{"compound": "Ca5Se4Te", "space_group": "Immm, orthorhombic", "method": "DFT-r2SCAN", "lowest optical-branch frequency at the BZ center (negative for an imaginary mode) [cm⁻¹]": 69.99, "average ε_∞": 5.267, "isotropically averaged refractive index n(λ → ∞)": 2.295}
{"compound": "In2AlNAs2", "space_group": "I-4m2, tetragonal", "system": "+0.5% biaxial strain in the (001) plane", "method": "DFT-r2SCAN", "lowest optical-branch frequency at the BZ center (negative for an imaginary mode) [cm⁻¹]": 73.04}
{"compound": "Sc2FeRuIn2", "space_group": "Amm2", "system": "+2.4% uniaxial strain along [100]", "method": "SOGGA", "lowest optical-branch frequency at the BZ center (negative for an imaginary mode) [cm⁻¹]": 108.5}
{"compound": "MgHg4STe4", "space_group": "Imm2, orthorhombic", "system": "-2% uniaxial strain along [001]", "method": "DFT-PBEsol", "lowest optical-branch frequency at the BZ center (negative for an imaginary mode) [cm⁻¹]": 13.63}